First-principles data

Task: estimate the ωB97M-V/C-PCM//B3LYP-D4 result for hydrolytic cleavage of the indium–nitrogen bond of the InN model compound In(NH2)2(NH3)-NHIn(NH2)2(NH3) by H3O⁺ in aqueous acid (with 3 extra water molecules treated explicitly, 1 mol L⁻¹ etchant, via hydrolysis) (remark: this method missed its lab check; the change with temperature is unreliable; the metal has fewer neighbors than in many solids, so may react far more easily than its film; the metal may hold too few waters; ωB97M-V's barriers on metals are below measured ones; forms with a further bridge, which can be much lower, were left out).
Answer: log10 of the Eyring rate constant per bond (s⁻¹) at 80 °C and 1 M etchant 1.4 and log10 of the Eyring rate constant per bond (s⁻¹) at 160 °C and 1 M etchant 3.4

Q: What does PBE0-D3(BJ)//ωB97X-D3(BJ) give for the gas-phase dissociative ionization e⁻ + Hf(MeCp)(NMe2) → Hf(MeCp) + NMe2⁺ (rearranged) + 2 e⁻ (remark: not checked against measurements; a ground state's spin is unsure)?
A: The thermodynamic threshold energy at 0 K is 9.65 eV.

Q: What does LDA give for the polar Pca2₁ phase of Hf0.75Zr0.25O2 with 6.25 cat.% Si (at zero stress, one Hf23Zr7Si2O64 SQS realization, spatially uniform switching, roles of polar and spacer layers exchanged) (remark: the same calculation in r2SCAN+rVV10 missed its lab check; real films switch at far lower fields)?
A: The intrinsic coercive field from the maximum slope of the switching path, forward is 13.7 MV/cm and the homogeneous-switching coercive field from the path's steepest slope, backward is 12.7 MV/cm.

Q: What does ωB97M-V/SMD//B3LYP-D4 give for Al-N bond breaking by HF(aq) in AlN modeled as an Al(NH2)2(NH3)-NHAl(NH2)2(NH3) cluster (3 additional explicit H₂O, etchant at 1 mol L⁻¹, path starting with binding of the new group at the metal center) (remark: this method missed its lab check; the metal has fewer neighbors than in many solids, so may react far more easily than its film; the metal may hold too few waters; ωB97M-V's barriers on metals are below measured ones; forms with a further bridge, which can be much lower, were left out)?
A: The gas-phase electronic contribution to the activation free energy at 25 °C is 72.9 kJ mol⁻¹, the ΔΔG‡_solv (continuum model, 25 °C) is -28.1 kJ mol⁻¹, the zero-point correction to the Gibbs free energy barrier at 25 °C is -1.6 kJ mol⁻¹, the finite-temperature enthalpy correction to the Gibbs free energy barrier (without ZPVE) at 25 °C is -1.7 kJ mol⁻¹ and the entropic component of the activation free energy (−TΔS, 25 °C) is 4.2 kJ mol⁻¹.

Task: estimate the r²SCAN ΔSCF on r²SCAN+rVV10 geometries result for a surface Si atom (bonded to H, 2 Si and Ge, and to B of the adsorbate; 0.2 Å below the adsorbate-free surface's top heavy atom) beside intact adsorbed BH3 on Si0.5Ge0.5(100)-(2×1), with one H on each dimer atom (coverage 0.82 per nm²) (remark: its lab check passed, but had no case like this; one random arrangement of the alloy).
Answer: EB(Si 2p3/2) (adsorbate-free surface E_vac = 0, calibrated to one experimental line) 104.84 eV, Si 2p3/2 binding energy shift relative to the substrate peak 0.89 eV, initial-state contribution to the Si 2p3/2 core-level shift relative to the substrate peak 0.64 eV and Si 2p3/2 core-level shift from the substrate line (final-state part only) 0.25 eV

Q: What does r²SCAN ΔSCF on r²SCAN+rVV10 geometries give for a surface Hf atom (bonded to 6 O, and to N of the adsorbate; 1.9 Å below the adsorbate-free surface's top heavy atom) beside the adsorbed product of the step O-H* + Zr(NMe2)4 → O-Zr(NMe2)3* + HNMe2 on hydroxyl-terminated monoclinic HfO2 (-111) (terminal OH: 2.3 nm⁻², bridging OH: 2.3 nm⁻², H2O: 2.3 nm⁻²) (surface coverage 0.76 nm⁻²) (remark: its lab check passed, but had no case like this; the product may have lower forms; less sure for a transition metal in a compound)?
A: The Hf 4f7/2 binding energy shift relative to the substrate peak is 0.27 eV, the initial-state contribution to the Hf 4f7/2 core-level shift relative to the substrate peak is 0.30 eV and the Hf 4f7/2 core-level shift from the substrate line (final-state part only) is -0.03 eV.

Task: estimate the DD-r²SCAN result for the Cd(Ga)-Zn(Ga) complex in alpha-gallium nitride (spin magnetic moments of 2 and 1 μB in charge states 0 and -1, respectively) (remark: such values missed their lab check).
Answer: ħΩ (charge 0, 0/-1 configuration coordinate) 28 meV, structural relaxation energy of the q = -1 state from the atomic positions of the q = 0 state 0.47 eV, dimensionless Huang–Rhys coupling constant S for the defect relaxing in charge state -1 from its charge 0 geometry 11, ħΩ (charge -1, 0/-1 configuration coordinate) 36 meV and PL band width W(0 K) for electron capture by the 0 state 0.38 eV

Q: What does rev-vdW-DF2 give for CH2CC adsorbed on the Al/Ru termination of RuAl(110)?
A: The minimum adsorbate–surface C–Ru distance is 1.91 angstrom, the minimum adsorbate–surface C–Al distance is 2.20 angstrom, the longest carbon-carbon bond length in the adsorbate is 1.42 angstrom and the C–H bond length in the adsorbate is 1.09 angstrom.